We ran PET-OMat-S (machine-learned potential) on Ni$_{4}$Fe$_{2}$SeS$_{3}$ [Cm, #8] and found that its atomic volume is 12.6 Å³/atom.
When TiSrSb$_{2}$ [R$\bar{3}$m, #166] is calculated with DFT (r2SCAN), the atomic volume is 28.4 Å³/atom.
When Zn$_{2}$Hg$_{2}$CdS$_{5}$ [R3m, #160] is calculated with MACE-MPA-0+D3(BJ) (machine-learned potential), the compression modulus is 63 GPa.
When HfZr2Pt4Ge4 [Immm] (at 8 GPa) is calculated with DFT (r2SCAN) (remark: doubtful: the average over energy may be far from the value at the Fermi level itself, and can even change the other way), the DOS near E$_{F}$ (about ±0.4 eV) is 0.290 states/eV per atom.
When B$_{5}$N$_{3}$PAs [Imm2, #44] is calculated with MVS, the theoretical E$_{g}$ (direct) is 0.747 eV.
When Ca$_{2}$BaNP [P4/mmm, #123] (P = 4.5 GPa) is calculated with DFT (LDA), the theoretical bandgap is 0.00 eV.
When TiZr$_{3}$O$_{8}$ [P$\bar{4}$3m, #215] is calculated with HSE12, the theoretical E$_{g}$ (direct) is 5.740 eV.
We ran SCAN+rVV10 on Pb4MgSeTe4 [I4/mmm] (on the lattice of Pb4CdSeTe4) and found that its theoretical E$_{g}$ (direct) is 1.054 eV.